| Compound | Method | Remark | Result |
|---|---|---|---|
| S diffusion along the Σ5(310)[001] symmetric tilt GB in bcc Mo | DFT (PBEsol) | the same calculation in r2SCAN missed its lab check | energy of the substitutional S above the most stable state of S there 0.58 eV; energy of the S interstitial or interstitialcy above the most stable state of S there 0.00 eV |
| S diffusion along the fcc Rh Σ3[11̄0](112) STGB | DFT (r2SCAN) | this method missed its lab check | energy of the substitutional S above the most stable state of S there 0.44 eV; energy of the pair of substitutional S and a vacancy on Rh sites above the most stable state of S there 1.21 eV; energy of the S interstitial or interstitialcy above the most stable state of S there 0.00 eV |